DFT results

crystal & space group & system & theory & electron work function [eV] \\
\hline
TcNbTi$_2$ (311) & Fm-3m & - & r2SCAN meta-GGA & 3.5 \\
Ga$_2$Rh$_2$La (103) & P4/nmm & - & r2SCAN meta-GGA & 3.8 \\
Ru$_3$PaB (210) & Pm-3m & - & r2SCAN meta-GGA & 3.6 \\
ordered Mg$_{0.5}$Zn$_{0.5}$Mn (311) & Fm-3m & - & r2SCAN meta-GGA & 3.7 \\
MnVY$_2$C$_3$ (101) & C2/m & - & r2SCAN meta-GGA & 3.1 \\
TiW2Al & Fm-3m & (100) surface & r2SCAN meta-GGA & 4.1 \\
NbNiSi & Cmcm & (021) surface & r2SCAN meta-GGA & 4.1 \\
TlLiGe$_7$ (100) & P-43m & - & r2SCAN meta-GGA & 4.6 \\
MoNi & P4/nmm & (001) surface, no spin & r2SCAN meta-GGA & 4.2 \\
MnGe$_2$ (112) & I4/mcm & - & r2SCAN meta-GGA & 4.3 \\
Ti$_3$Se$_4$ (12-31) & P6$_3$/m & - & r2SCAN meta-GGA & 4.6 \\
AlFe$_3$Mn (12-3) & P2$_1$/c & - & r2SCAN meta-GGA & 4.6 \\
ZnNb$_3$ (221) & Pm-3n & - & r2SCAN meta-GGA & 3.9 \\
Hf$_2$Si (100) & Fddd & - & r2SCAN meta-GGA & 4.1 \\
VCo3Pd2 & C2/m & (010) surface & DFT (PBEsol) & 4.7 \\
YCoSi2 & Immm & (103) surface, no spin & r2SCAN meta-GGA & 3.9 \\